| crystal | system | functional | remark | log10 of the W(110)/Si₃N₄ uptake rate ratio at 150 °C | log10 of the W(110)/Si₃N₄ uptake rate ratio at 250 °C | log10 of the W(110)/Si₃N₄ uptake rate ratio at 350 °C |
|---|---|---|---|---|---|---|
| bare W(110) versus amorphous Si3N4 with 4.3 NH2 and 4.3 NH per nm² | initial uptake of HfCl4 after the inhibitor (dimethylamino)trimethylsilane (100 Pa; a layer with a one-molecule gap in each cell wherever it stays), precursor at 10 Pa | transition-state theory on optB88-vdW//r²SCAN+rVV10 (no better than guessing on published processes) | r2SCAN+rVV10 missed its lab check on sticking probabilities; first steps on ideal surfaces, not a film's selectivity; one patch of a glass that a learned potential made; the slab has a lower form; this approach missed its lab check on selectivity; uptake on Si3N4 may be too high; uptake on W(110) may be too high | 0.0 | 0.0 | 0.0 |